- AlCl3 adsorbed on fluorinated β-Ga2O3(010) with 2.9 terminal and 8.7 bridging F per nm², not dissociated, surface concentration 0.73E14 cm-2: ωB97M-V//r2SCAN+rVV10 (remark: not checked against measurements; the surface is metastable, as it has a lower form) adsorption energy relative to ½ Al2Cl6 -1.79 eV
- clean Si(001)-2×1, with its top layer of Ge, reaction Sb2(g) → Sb2* (adsorption of a growth species), 2.36 nm² cell: HSE06-D3(BJ)//r2SCAN+rVV10 (remark: not checked against measurements) E_ads (negative for exothermic adsorption) -3.91 eV
- B(ads) on the Cu (111) facet, boron coverage of 2.0 nm⁻², most stable position: r2SCAN+rVV10 on rescaled rev-vdW-DF2 geometries (remark: the same calculation in rev-vdW-DF2 missed its lab check on pure metals) E_ads(B) vs. BH3(g) − 3/2 H2(g) (exothermic if < 0) 0.95 eV
- AlMe2Cl adsorbed on α-cristobalite SiO2(101) with 4.9 Cl per nm², not dissociated, surface concentration 0.61E14 cm-2: rev-vdW-DF2//r2SCAN+rVV10 (remark: not checked against measurements; at best metastable, as a reacted form is lower in r2SCAN+rVV10) E_ads (vs. ½ [AlMe2Cl]2) 0.24 eV